DFT results

| crystal | symmetry | case | theory | calculated gap between the highest occupied and lowest unoccupied levels [eV] | net spin magnetic moment per cell [μ_B] | largest single-site spin moment (m_max) [μ_B] |
|---|---|---|---|---|---|---|
| RbAgH2Br4 | I222, no. 23 | bromine-site sulfur, substitution level 1/16 | ωB97X | 5.289 | 1 | 0.305 |